Computed values

the reaction SiHI3* → SiHI2* + I* on Ni/Si-terminated NiSi(010) (axes b < a < c)
functional: rev-vdW-DF2
remark: a reactant or product has no intact minimum
TS Si···I distance (bond cleavage): 3.33 angstrom
magnitude of the imaginary vibrational wavenumber at the saddle point, slab kept rigid: 35 1/cm
net QTAIM charge on the adsorbate in the transition state: -0.54 e

the reaction SiCl2I2* → SiCl2I* + I* on Si-terminated C54-TiSi2(111)
functional: rev-vdW-DF2
TS Si···I distance (bond cleavage): 2.70 angstrom
magnitude of the imaginary vibrational wavenumber at the saddle point, slab kept rigid: 57 1/cm
net QTAIM charge on the adsorbate in the transition state: -0.28 e
E_ZPE(TS) − E_ZPE(IS): -0.02 eV

elementary step SiClI₃* → SiClI₂* + I* on the Si-terminated (210) surface of TiSi (cell with b < c < a)
functional: rev-vdW-DF2
remark: it probably has a faster way to split
TS Si···I distance (bond cleavage): 2.99 angstrom
magnitude of the imaginary vibrational wavenumber at the saddle point, slab kept rigid: 33 1/cm
net QTAIM charge on the adsorbate in the transition state: -0.96 e
E_ZPE(TS) − E_ZPE(IS): 0.00 eV

SiF₂I₂* → SiF₂I* + I* on the Si-terminated tetragonal WSi₂(112) surface
functional: rev-vdW-DF2
TS Si···I distance (bond cleavage): 2.49 angstrom
magnitude of the imaginary vibrational wavenumber at the saddle point, slab kept rigid: 79 1/cm
net QTAIM charge on the adsorbate in the transition state: -0.17 e
E_ZPE(TS) − E_ZPE(IS): -0.02 eV

dissociation of adsorbed SiCl₃I into adsorbed SiCl₃ and an adsorbed I atom on Ni-terminated δ-Ni₂Si(100) (axes b < a < c)
functional: rev-vdW-DF2
TS Si···I distance (bond cleavage): 2.88 angstrom
magnitude of the imaginary vibrational wavenumber at the saddle point, slab kept rigid: 57 1/cm
net QTAIM charge on the adsorbate in the transition state: -0.36 e
E_ZPE(TS) − E_ZPE(IS): -0.04 eV

dissociation of SiI₂N(C(CH₃)(NCH(CH₃)₂))(CH(CH₃)₂)* into SiIN(C(CH₃)(NCH(CH₃)₂))(CH(CH₃)₂)* and I* on the Si-terminated CoSi₂(111) surface
functional: rev-vdW-DF2
TS Si···I distance (bond cleavage): 3.09 angstrom
magnitude of the imaginary vibrational wavenumber at the saddle point, slab kept rigid: 34 1/cm
net QTAIM charge on the adsorbate in the transition state: -0.37 e
E_ZPE(TS) − E_ZPE(IS): -0.02 eV

dissociation of adsorbed SiI₂ into adsorbed SiI and I on the Co/Si-terminated CoSi(100) surface
functional: rev-vdW-DF2
TS Si···I distance (bond cleavage): 3.30 angstrom
magnitude of the imaginary vibrational wavenumber at the saddle point, slab kept rigid: 24 1/cm
net QTAIM charge on the adsorbate in the transition state: -0.18 e
E_ZPE(TS) − E_ZPE(IS): -0.01 eV

reaction SiIN(C(CH3)(NCH3))(CH3)* → SiN(C(CH3)(NCH3))(CH3)* + I* on Sc/Si-terminated ScSi(010) (axes c < a < b)
functional: rev-vdW-DF2
remark: the barrier may be far too high, as the path may not begin at the reactant's lowest pose
TS Si···I distance (bond cleavage): 3.05 angstrom
magnitude of the imaginary vibrational wavenumber at the saddle point, slab kept rigid: 20 1/cm
net QTAIM charge on the adsorbate in the transition state: -1.93 e
E_ZPE(TS) − E_ZPE(IS): -0.06 eV

dissociation of adsorbed SiF₂I into SiF₂* and I* on Si-terminated Mo₃Si(110)
functional: rev-vdW-DF2
TS Si···I distance (bond cleavage): 3.94 angstrom
magnitude of the imaginary vibrational wavenumber at the saddle point, slab kept rigid: 23 1/cm
net QTAIM charge on the adsorbate in the transition state: -0.43 e
E_ZPE(TS) − E_ZPE(IS): -0.01 eV

surface reaction SiF₂I₂* → SiF₂I* + I* on the Si-terminated PtSi(011) surface (axes b < a < c)
functional: rev-vdW-DF2
remark: the barrier may be too low, as DFT didn't follow the whole path
TS Si···I distance (bond cleavage): 2.71 angstrom
magnitude of the imaginary vibrational wavenumber at the saddle point, slab kept rigid: 70 1/cm
net QTAIM charge on the adsorbate in the transition state: -0.22 e
E_ZPE(TS) − E_ZPE(IS): -0.04 eV

MoSi₂(101̄1) surface reaction SiICH₃* → SiCH₃* + I* (hexagonal crystal structure, Si-terminated slab)
functional: rev-vdW-DF2
TS Si···I distance (bond cleavage): 3.20 angstrom
magnitude of the imaginary vibrational wavenumber at the saddle point, slab kept rigid: 90 1/cm
net QTAIM charge on the adsorbate in the transition state: -0.14 e
E_ZPE(TS) − E_ZPE(IS): -0.01 eV

the reaction SiH2I* → SiH2* + I* on Si-terminated MnP-type RhSi(011) (axes b < a < c)
functional: rev-vdW-DF2
TS Si···I distance (bond cleavage): 2.97 angstrom
magnitude of the imaginary vibrational wavenumber at the saddle point, slab kept rigid: 30 1/cm
net QTAIM charge on the adsorbate in the transition state: 0.11 e
E_ZPE(TS) − E_ZPE(IS): -0.01 eV

SiHI(a) → SiH(a) + I(a) on the (110) face of CsCl-prototype RuSi terminated by both Ru and Si
functional: rev-vdW-DF2
remark: the saddle is mainly another motion than the bond's breaking
TS Si···I distance (bond cleavage): 2.63 angstrom
magnitude of the imaginary vibrational wavenumber at the saddle point, slab kept rigid: 21 1/cm
net QTAIM charge on the adsorbate in the transition state: 0.18 e
E_ZPE(TS) − E_ZPE(IS): -0.01 eV

elementary step SiCl₃I* → SiCl₃* + I* on the Si-terminated (210) surface of HfSi (cell with b < c < a)
functional: rev-vdW-DF2
remark: the barrier may be too low, as DFT didn't follow the whole path; it probably has a faster way to split
TS Si···I distance (bond cleavage): 3.56 angstrom
magnitude of the imaginary vibrational wavenumber at the saddle point, slab kept rigid: 20 1/cm
net QTAIM charge on the adsorbate in the transition state: -1.06 e
E_ZPE(TS) − E_ZPE(IS): 0.01 eV

dissociation of adsorbed SiI₂(CH₃)₂ into adsorbed SiI(CH₃)₂ and I on Mo(110)
functional: rev-vdW-DF2
remark: it probably has a faster way to split; further bonds break past the saddle
TS Si···I distance (bond cleavage): 2.72 angstrom
magnitude of the imaginary vibrational wavenumber at the saddle point, slab kept rigid: 40 1/cm
net QTAIM charge on the adsorbate in the transition state: -0.21 e
E_ZPE(TS) − E_ZPE(IS): -0.01 eV

dissociation of adsorbed SiI into adsorbed I and adsorbed Si on the Si-terminated TaSi₂(101̄2) surface
functional: rev-vdW-DF2
remark: the saddle is mainly another motion than the bond's breaking
TS Si···I distance (bond cleavage): 2.62 angstrom
magnitude of the imaginary vibrational wavenumber at the saddle point, slab kept rigid: 29 1/cm
net QTAIM charge on the adsorbate in the transition state: -0.39 e
E_ZPE(TS) − E_ZPE(IS): -0.01 eV